DFT results

crystal & case & method & remark & net Bader charge of the reacting N atom at the TS [e] & net Bader charge of the reacting H atom at the TS [e] & net Bader charge of the reacting Ru atom at the TS [e] & net Bader charge of the reacting C atom at the TS [e] \\
\hline
amorphous Si$_3$N$_4$, surface groups: 4.3 NH$_2$/nm² + 4.3 NH/nm² & reaction N-H* + Ru(EtCp)(dmpd) → N-Ru(dmpd)* + EtCpH (Ru(EtCp)(dmpd) = (2,4-dimethylpentadienyl)(ethylcyclopentadienyl)ruthenium) at a full inhibitor layer of acetic acid (bound by AcOH + NH2* → C2H3O2* + NH3; 4.3 per nm²), 1.16 nm² cell & r2SCAN+rVV10 & a spectator ligand has slipped on or left its metal; one patch of a glass that a learned potential made; the slab has a lower form & -2.10 & -0.01 & 0.93 & -0.09 \\